First-principles data

## Ga8Se5TeS2, sheet
MACE-MPA-0 (machine-learned potential) results
ΔE_mix vs. isostructural 2D Ga8Se5S3 and 2D Ga8Se5Te3: 2.295 meV per atom

## lithium aluminum sulfide LiAlS2 [P3m1], (11-20) surface plane, 7.5-Å-thick slab
PBEsol results
calculated bandgap energy: 2.68 eV

## In3P2As(100) slab [Imm2], 4.2-Å-thick slab
r2SCAN results
VBM depth below vacuum: 5.51 eV

## ordered SnS0.5Se0.5 [P2_1/m], free-standing 2D crystal, 2-layer-thick film
rev-vdW-DF2 results
electron affinity χ: 3.82 eV

## ScInGa2N4 [Pm]
PBEsol results
a-axis lattice constant: 5.340 Å
unit-cell parameter b: 3.335 Å
unit-cell parameter c: 5.842 Å

## Na2SO4-V(010) slab, 4.9-Å-thick slab
PBEsol results
average nearest-neighbor distance: 1.734 Å
distance between the top and bottom atomic planes of the slab: 4.147 Å
shortest nearest-neighbor distance: 1.486 Å

## alpha-Al2S3, P atom occupying a S lattice site (PS) (site 2 of 3), substitution level 1/18
PBE results
ΔE_sub: 2.48 eV

## NbW4 [Fmmm], (010) surface, 4.5 Å film
PBEsol results
γ_surf: 3.27 J m-2

## ordered Zr0.5Ti0.5N [Pmmn]
PBEsol results
electronic DOS in a window of about ±0.2 eV centered on the Fermi energy: 0.334 states/eV per atom

## B2NP [R3m], (11-20) surface, 7.2 Å film
LDA results
electron affinity χ: 5.09 eV

## pyrite CoS2
PBE results
net spin moment: 0.30 μ_B/atom
experiment: saturation moment per atom = 0.3 μB (pyrite)

## Cu3Se2 [Cm], neutral Se vacancy, 30-atom cell, Cu-rich
PET-MAD-S 1.6 (machine-learned potential) results
ΔE_f: 1.72 eV

## zinc-blende AlAs(110) slab [F-43m], 8.1-Å-thick slab
PBE+D4 results
remark: doubtful: it includes the strain energy of another functional's geometry
γ_surf: 0.93 J m-2

## intermetallic AgCuAl2 [P2/m], Ge atom occupying an Al lattice site (GeAl) (next to 2 Ag, 6 Al and 4 Cu), +2.4% biaxial strain in the (001) plane (indexed on the ordered cell), 6.25% Ge doping
PBE results
a-axis lattice constant: 4.741 Å
unit-cell parameter b: 2.969 Å
unit-cell parameter c: 4.845 Å
doped-site bond distance d_avg, averaged over the 12 nearest neighbours: 2.859 Å
relative change in volume per atom: 0.209 %

## rubidium carbide RbC8 [P6/mmm], (10-10) surface plane, 8.6-Å-thick slab
PBE results
electronic DOS in a window of about ±0.2 eV centered on the Fermi energy: 0.482 states/eV per atom

## ordered Al0.5Ga0.5N(11-20) slab [P3m1], 4.7-Å-thick slab
PBE0@PBE results
electron affinity χ: 3.17 eV

## lead zinc sulfide PbZnS2 [R3m]
PBEsol results
directional harmonic mean hole mass ⟨1/m_h*⟩⁻¹: 0.690 m0

## BiSbS2Te, free-standing 2D crystal
HSE06@PBE results
electron affinity χ: 4.57 eV

## indium gallium arsenide InGa2As3 [Imm2], (010) surface plane, 18.7-Å-thick slab
SCAN results
calculated bandgap energy: 0.76 eV

## indium gallium phosphide InGa5P6 [Cm]
PBEsol results
directional harmonic mean hole mass ⟨1/m_h*⟩⁻¹: 0.197 m0
Voigt–Reuss–Hill shear modulus: 48.38 GPa
polycrystalline Young's modulus (Hill): 121.1 GPa

## Hf2GeSiO8 [I-4], neutral O interstitial, 24-atom cell, from the pure elements
MACE-MPA-0 (machine-learned potential) results
ΔE_f: 2.53 eV

## Na9Sb2P [C2/m], Ge atom occupying a Sb lattice site (GeSb), substitution level 1/4
PBEsol results
a-axis lattice constant: 8.944 Å
unit-cell parameter b: 15.49 Å
unit-cell parameter c: 5.105 Å
doped-site bond distance d_avg, averaged over the 14 nearest neighbours: 3.367 Å
relative change in volume per atom: -0.986 %

## BiTaS4 [P-6m2], Sn substituting for Bi, 1 in 4
PBE+D3(BJ) results
ΔE_sub: -0.98 eV

## ordered PbCdSnTe0.5Se2.5 [Cm]
PET-OMat-S (machine-learned potential) results
enthalpy of formation: -0.46 eV per atom

## intermetallic NbW(010) slab [Cmme], 4.5-Å-thick slab
PBEsol results
average nearest-neighbor distance: 2.654 Å
distance between the top and bottom atomic planes of the slab: 2.289 Å
shortest nearest-neighbor distance: 2.537 Å

## Zr3Ge3N8 [R3], Sb substituting for Zr, 1 in 6
PBEsol results
a-axis lattice constant: 9.406 Å
unit-cell parameter c: 6.797 Å
doped-site bond distance d_avg, averaged over the 4 nearest neighbours: 2.112 Å
relative change in volume per atom: 2.029 %

## tungsten molybdenum chromium nitride W2MoCrN4 [Cm], neutral W-site vacancy (VW) (site 2 of 2), 24-atom simulation cell
r2SCAN results
remark: doubtful
net μ_spin per cell: 6.616 μ_B

## SnSi2Ge3 [I-4m2], (100) surface, 4.1 Å film, hydrogen-capped
PBE results
electron affinity χ: 3.33 eV

## intermetallic Mg3Au [P6_3/mmc], Ga atom occupying an Au lattice site (GaAu), substitution level 1/8
PET-OMAD-S (machine-learned potential) results
ΔE_sub: 1.03 eV

## Hf3C2N [I4/mmm]
PET-OMat-S (machine-learned potential) results
minimum optical phonon frequency ω_min at the Γ point (imaginary modes negative): 131.7 cm-1

## ordered Hf0.75Zr0.25N [Pm-3m]
revTPSS results
enthalpy of formation: -1.86 eV per atom

## gamma-P3N5 [Imm2], Si atom occupying a P lattice site (SiP) (4-fold site), substitution level 1/12
PET-OMat-S (machine-learned potential) results
ΔE_sub: -0.24 eV